DFT results

formula & symmetry & case & theory & remark & result \\
\hline
Li3CuF6 & R3 & on the lattice of Li3AgF6 & PBEsol+DMFT & - & theoretical band gap 4.27 eV \\
K$_2$TaNbO$_6$ & Fm$\bar{3}$m & - & HSE06 & doubtful: it includes the strain energy of another functional's geometry & structural energy difference relative to the Cm form 5.55 meV atom⁻¹ \\